First-principles data

Sr2Pt3ZnSi4 (P-4m2, no. 115) was studied in the bands' velocities (r2SCAN, with PBEsol's spin-orbit correction), where its unscreened plasma frequency (r2SCAN, spin-orbit corrected where applicable) equals 4.74 eV. Within the bands' velocities (r2SCAN, with PBEsol's spin-orbit correction), Zr2Ta2C3 (C2/m, no. 12) is found to have an unscreened plasma frequency (r2SCAN, spin-orbit corrected where applicable) of 3.90 eV. Within the bands' velocities (r2SCAN, with PBEsol's spin-orbit correction), Ti3W2MoB4 (Amm2, no. 38) (spin-orbit: if heavy) is found to have an unscreened plasma frequency (r2SCAN, spin-orbit corrected where applicable) of 3.90 eV. Within the bands' velocities (r2SCAN, with PBEsol's spin-orbit correction), TaMo (Cmmm, no. 65) is found to have an unscreened plasma frequency (r2SCAN, spin-orbit corrected where applicable) of 7.75 eV. Within the bands' velocities (r2SCAN, with PBEsol's spin-orbit correction), HfZr3N4 (P-3m1) (spin-orbit: if heavy) is found to have an unscreened plasma frequency (r2SCAN, spin-orbit corrected where applicable) of 2.03 eV. Within the bands' velocities (r2SCAN, with PBEsol's spin-orbit correction), Pt3Ag4 (C2/m, no. 12) is found to have an unscreened plasma frequency (r2SCAN, spin-orbit corrected where applicable) of 4.91 eV. Ta2W (I4/mmm, no. 139) was studied in the bands' velocities (r2SCAN, with PBEsol's spin-orbit correction), where its unscreened plasma frequency (r2SCAN, spin-orbit corrected where applicable) equals 6.80 eV. ZrSiTe (P4/nmm) was studied in the bands' velocities (r2SCAN, with PBEsol's spin-orbit correction), where its unscreened plasma frequency (r2SCAN, spin-orbit corrected where applicable) equals 2.94 eV. Within the bands' velocities (r2SCAN, with PBEsol's spin-orbit correction), La5SiTe4 (I4/m) is found to have an unscreened plasma frequency (r2SCAN, spin-orbit corrected where applicable) of 3.76 eV. Within the bands' velocities (r2SCAN, with PBEsol's spin-orbit correction), Pd8In2Po (P4/mmm, no. 123) is found to have an unscreened plasma frequency (r2SCAN, spin-orbit corrected where applicable) of 2.70 eV. Zr3SbN (Cmcm, no. 63) was studied in the bands' velocities (r2SCAN, with PBEsol's spin-orbit correction), where its unscreened plasma frequency (r2SCAN, spin-orbit corrected where applicable) equals 2.74 eV. Within the bands' velocities (r2SCAN, with PBEsol's spin-orbit correction), Heusler Cu2HfAl (Fm-3m) is found to have an unscreened plasma frequency (r2SCAN, spin-orbit corrected where applicable) of 5.81 eV. Sc3Sb2S (P-3m1) was studied in the bands' velocities (r2SCAN, with PBEsol's spin-orbit correction), where its unscreened plasma frequency (r2SCAN, spin-orbit corrected where applicable) equals 3.22 eV. Y4HfN5 (I4, no. 79) was studied in the bands' velocities (r2SCAN, with PBEsol's spin-orbit correction), where its unscreened plasma frequency (r2SCAN, spin-orbit corrected where applicable) equals 4.03 eV. Within the bands' velocities (r2SCAN, with PBEsol's spin-orbit correction), HfZrC (C2/m, no. 12) is found to have an unscreened plasma frequency (r2SCAN, spin-orbit corrected where applicable) of 3.85 eV. La3As2Te (C2/m, no. 12) (spin-orbit: if heavy) was studied in the bands' velocities (r2SCAN, with PBEsol's spin-orbit correction), where its unscreened plasma frequency (r2SCAN, spin-orbit corrected where applicable) equals 3.41 eV. Zr4AuIn3 (P4/mmm, no. 123) (spin-orbit: if heavy) was studied in the bands' velocities (r2SCAN, with PBEsol's spin-orbit correction), where its unscreened plasma frequency (r2SCAN, spin-orbit corrected where applicable) equals 3.76 eV. Within the bands' velocities (r2SCAN, with PBEsol's spin-orbit correction), Pt8Zn (I4/mmm, no. 139) is found to have an unscreened plasma frequency (r2SCAN, spin-orbit corrected where applicable) of 5.03 eV. Within the bands' velocities (r2SCAN, with PBEsol's spin-orbit correction), Na4HgIn3 (P-4m2, no. 115) is found to have an unscreened plasma frequency (r2SCAN, spin-orbit corrected where applicable) of 3.76 eV. Within the bands' velocities (r2SCAN, with PBEsol's spin-orbit correction), HfTiSb (I4/mmm, no. 139) (spin-orbit: if heavy) is found to have an unscreened plasma frequency (r2SCAN, spin-orbit corrected where applicable) of 3.48 eV. Ta2MoS6 (Cm, no. 8) was studied in the bands' velocities (r2SCAN, with PBEsol's spin-orbit correction), where its unscreened plasma frequency (r2SCAN, spin-orbit corrected where applicable) equals 2.66 eV. PbLa4Se3 (I4/mmm, no. 139) was studied in the bands' velocities (r2SCAN, with PBEsol's spin-orbit correction), where its unscreened plasma frequency (r2SCAN, spin-orbit corrected where applicable) equals 3.32 eV. Sr2PtCu (R3m, no. 160) was studied in the bands' velocities (r2SCAN, with PBEsol's spin-orbit correction), where its unscreened plasma frequency (r2SCAN, spin-orbit corrected where applicable) equals 3.98 eV. Ta2Nb2C3 (C2/m, no. 12) was studied in the bands' velocities (r2SCAN, with PBEsol's spin-orbit correction), where its unscreened plasma frequency (r2SCAN, spin-orbit corrected where applicable) equals 4.20 eV. Within the bands' velocities (r2SCAN, with PBEsol's spin-orbit correction), ordered W0.5Mo0.5 (Fd-3m, no. 227) is found to have an unscreened plasma frequency (r2SCAN, spin-orbit corrected where applicable) of 6.88 eV. Within the bands' velocities (r2SCAN, with PBEsol's spin-orbit correction), Sc2AsTe (P63/mmc, no. 194) (spin-orbit: if heavy) is found to have an unscreened plasma frequency (r2SCAN, spin-orbit corrected where applicable) of 3.27 eV. WSi (P4/nmm, no. 129) was studied in the bands' velocities (r2SCAN, with PBEsol's spin-orbit correction), where its unscreened plasma frequency (r2SCAN, spin-orbit corrected where applicable) equals 3.12 eV. Within the bands' velocities (r2SCAN, with PBEsol's spin-orbit correction), Pd7Tl (Fm-3m) is found to have an unscreened plasma frequency (r2SCAN, spin-orbit corrected where applicable) of 3.97 eV. Within the bands' velocities (r2SCAN, with PBEsol's spin-orbit correction), PaSc3Pd12 (Im-3m, no. 229) (spin-orbit: if heavy) is found to have an unscreened plasma frequency (r2SCAN, spin-orbit corrected where applicable) of 1.97 eV. ScHfTi6N8 (Fm-3m, no. 225) (spin-orbit: if heavy) was studied in the bands' velocities (r2SCAN, with PBEsol's spin-orbit correction), where its unscreened plasma frequency (r2SCAN, spin-orbit corrected where applicable) equals 6.76 eV. Hf4C3N (Pm-3m) was studied in the bands' velocities (r2SCAN, with PBEsol's spin-orbit correction), where its unscreened plasma frequency (r2SCAN, spin-orbit corrected where applicable) equals 5.00 eV. Hf2TiN (Immm, no. 71) was studied in the bands' velocities (r2SCAN, with PBEsol's spin-orbit correction), where its unscreened plasma frequency (r2SCAN, spin-orbit corrected where applicable) equals 3.61 eV.